{"formula": "rhenium", "sg": "P63/mmc", "case": "carbon diffusing interstitially, at the highest-energy saddle point for 3D diffusion, C coordinated by 4 Re", "xc": "r2SCAN", "partial charge on carbon from Bader analysis [e]": -1.04, "QTAIM atomic basin volume of C [Å³]": 7.7}
{"formula": "surface-fluorinated monoclinic HfO2(001) bearing 7.6 bridging fluorine atoms per square nanometer", "case": "C atom (bonded to H, 2 C and Ru; one of 7 alike) of intact adsorbed Ru(EtCp)2, θ = 0.95 nm⁻²", "xc": "r2SCAN on r2SCAN+rVV10 geometries", "remark": "one of several forms of this termination; the surface is metastable, as it has a lower form", "initial-state Bader charge of C (no core hole) [e]": -0.04, "Q_Bader of C (final state, incl. core-hole charge) [e]": -1.24, "Bader electron gain ΔN of the adsorbate in response to core ionization (overestimates the transferred charge)": 0.07, "difference between the highest and lowest initial-state C 1s shifts of like atoms [eV]": 0.24}
{"formula": "amorphous Ta2O5 surface at a coverage of 4.7 OH per nm²", "case": "C atom (bonded to 3 H and N; one of 2 alike) of intact adsorbed SiMe3(NMe2), θ = 0.79 nm⁻²", "xc": "r2SCAN on r2SCAN+rVV10 geometries", "remark": "one small patch, and a learned potential made the glass; the surface is metastable, as it has a lower form; at best metastable, as a reacted form is lower", "initial-state Bader charge of C (no core hole) [e]": 0.34, "Q_Bader of C (final state, incl. core-hole charge) [e]": -0.79, "Bader electron gain ΔN of the adsorbate in response to core ionization (overestimates the transferred charge)": 0.12, "difference between the highest and lowest initial-state C 1s shifts of like atoms [eV]": 0.05}
{"formula": "α-cristobalite SiO2 (101) with a trimethylsiloxy grafting density of 2.4 nm⁻² and a surface OH density of 2.4 nm⁻²", "case": "C atom (in a molecule with no bond to the surface; bonded to 2 H, N and C) of intact adsorbed BuNH2, θ = 0.61 nm⁻²", "xc": "r2SCAN on r2SCAN+rVV10 geometries", "remark": "one of several forms of this termination", "initial-state Bader charge of C (no core hole) [e]": 0.36, "Q_Bader of C (final state, incl. core-hole charge) [e]": -0.78, "Bader electron gain ΔN of the adsorbate in response to core ionization (overestimates the transferred charge)": 0.11}